{"compound": "gaseous SnCl3(OSiMe3)", "system": "name: trichloro(trimethylsiloxo)tin", "method": "binary-encounter-Bethe (BEB) theory on Hartree-Fock orbitals with an ωB97M-V threshold", "remark": "not checked against measurements", "total electron impact ionisation cross-section at 100 eV [Å²]": 23.4, "total electron impact ionisation cross-section at 200 eV [Å²]": 18.4, "total electron impact ionisation cross-section at 500 eV [Å²]": 10.7, "total electron impact ionisation cross-section at 1000 eV [Å²]": 6.45}
{"compound": "gaseous Ni(OH)2", "system": "name: dihydroxonickel", "method": "binary-encounter-Bethe (BEB) theory on Hartree-Fock orbitals with an ωB97M-V threshold", "remark": "not checked against measurements; Hartree-Fock's electronic state may differ from DFT's", "total electron impact ionisation cross-section at 100 eV [Å²]": 6.43, "total electron impact ionisation cross-section at 200 eV [Å²]": 5.82, "total electron impact ionisation cross-section at 500 eV [Å²]": 3.90, "total electron impact ionisation cross-section at 1000 eV [Å²]": 2.52}